DFT results

[r2SCAN] a-InGaZnO₄ at a low density of 4.75 g/cm³, O atom (bonded to 2 In and 1 Zn; to 3 In and 1 Zn without the defect; 3.05 Å from the defect) at interstitial H (charge -1; as a hydroxyl; nearest metals Ga at 2.4 Å, In at 2.5 Å, In at 2.6 Å, In at 2.8 Å and Ga at 3.0 Å) (remark: not checked against measurements; a learned potential made the glass; it may ionize in a larger cell; metals trap two of the electrons, and in HSE06 such forms are almost never as stable as charge +1; without the cell's charged background, about 0.2 eV higher per unit of positive charge; with the core hole its sign may differ): initial-state O 1s binding energy relative to the average for oxygen in the defect-free film = -0.96 eV, ΔEB(O 1s, initial state) with respect to the same site in the defect-free cell = -0.95 eV